| Compound | Symmetry | Theory | Remark | Result |
|---|---|---|---|---|
| MgY<sub>2</sub>GeO<sub>6</sub> | R-3 | PBEsol | - | lowest zone-center optical phonon frequency (negative if imaginary) 80.22 cm-1; relative permittivity ε<sub>r</sub> (electronic contribution, averaged over directions) 4.299; long-wavelength index of refraction (isotropic average) 2.073; extraordinary minus ordinary refractive index -0.047 |
| RuCu<sub>2</sub> | P-3m1 | LDA | - | electronic DOS in a window of about ±0.2 eV centered on the Fermi energy 0.834 states/eV per atom; ⟨v<sub>F</sub>⟩ 4.311 10⁵ m/s |
| boron monoselenide | P-3m1 | PBEsol on HSE06 bands with spin–orbit coupling | - | electron mobility averaged over all directions at 300 K 423.9 cm²/(V s); μ<sub>e</sub> in the basal plane at 300 K 458.0 cm²/(V s); electron mobility μ<sub>e</sub> in the c direction at 300 K 355.9 cm²/(V s); μ<sub>h</sub> along c at 300 K 470.6 cm²/(V s) |
| ReVS3Te | P3m1, no. 156 | LDA | - | mean atomic volume 18 Å³/atom |
| ReIr<sub>5</sub> | Cmmm | revTPSS | - | calculated energy band gap 0.0 eV |
| SnGe<sub>5</sub> | Cm | HSE06 | - | mean atomic volume 25 Å³/atom |
| ErMnIr<sub>4</sub> | F-43m | PBEsol+DMFT | not the ground state | largest long-lived d-shell local moment in the paramagnetic state 4.122 Bohr magnetons; instantaneous d-shell moment (maximum over sites) 4.195 Bohr magnetons |
| CaCrOTe | Pmn2<sub>1</sub> | AM05 | - | electronic DOS in a window of about ±0.4 eV centered on the Fermi energy 0.473 states/eV per atom; spin polarization P close to the Fermi level -14.28 %; largest on-site spin moment 2.717 Bohr magnetons |